Simulation summary

orthorhombic Mn2FeSn3 in Cmmm, #65 was studied in HSE, where its density of states within about 0.2 eV of the Fermi level equals 0.287 states/eV per atom, its spin polarisation near the Fermi level equals 11.79 % and its largest spin moment on one atom equals 4.087 μB.
Within GGA-PBEsol, rhombohedral NaScAg2Cl6 in R3, #146 (remark: doubtful: two programs disagree under PBEsol) is found to have a hole mass (harmonic mean over directions) of 2.160 m_e.
CoPtAs in P4/nmm was studied in r²SCAN-L, where its volume equals 14.1 Å³ per atom.
WTi2Al3 in Amm2 was studied in r²SCAN, where its energy of formation equals -0.27 eV per atom.
Within r²SCAN, ThCr2Si2-type BaRh2As2 in I4/mmm (+1% uniaxial strain along [001]) is found to have a volume of 21.5 Å³ per atom.
orthorhombic Ir3Co13 in Cmm2, #35 was studied in MACE-MPA-0 (machine-learned potential), where its shear modulus (Hill average) equals 103.7 GPa, its Young's modulus (Hill average) equals 269.1 GPa, its Poisson's ratio (Hill average) equals 0.297, its longitudinal speed of sound in a polycrystal equals 5.488 km/s, its transverse speed of sound in a polycrystal equals 2.949 km/s and its elastic Debye temperature equals 432.0 K.
rhombohedral Cd7BeS7Se in R3m, #160 was studied in SevenNet-l3i5 (machine-learned potential), where its energy of formation equals -0.65 eV per atom.
Within PBEsol+SOC, trigonal Ca3FeNb2O9 in P-3m1, #164 is found to have a net moment of 0.27 μB per atom.
monoclinic CuAg in P2_1/m, #11 was studied in MACE-MPA-0 (machine-learned potential) (remark: doubtful), where its energy of formation equals 0.10 eV per atom.
monoclinic C6H6N2OS2 in P2_1, #4 was studied in revTPSS, where its computed smallest direct gap equals 1.879 eV.
Cu2MnGeS4 in I-42m (+2% biaxial strain in the (001) plane) was studied in GGA-PBEsol, where its net moment equals 0.62 μB per atom.
Within HSE, rhombohedral MgAl2GeO6 in R-3, #148 is found to have a computed smallest direct gap of 6.821 eV and a median energy of the optical transitions of 14.57 eV.
PtMn8 in I4/mmm was studied in GGA-PBEsol (remark: doubtful: the reference from which the result counts may be unsound), where its energy of formation equals -0.03 eV per atom.
Within GGA-PBEsol, monoclinic LiAlSiGeO6 in P2, #3 (biaxially strained by +0.5% in the (010) plane) is found to have a hole mass (harmonic mean over directions) of 2.478 m_e, an energy relative to the unstrained cell of 0.229 meV/atom and a mean in-plane stress, positive in tension of 0.541 GPa.
Within vdW-DF-cx, ScPb2TaO6 in P4/mmm (remark: doubtful) is found to have a mean electron mass of 0.44 electron masses.
Within GGA-PBEsol, rhombohedral SrB2PbO6 in R-3, #148 (biaxially strained by +1.5% in the (0001) plane) is found to have a computed band gap of 2.06 eV.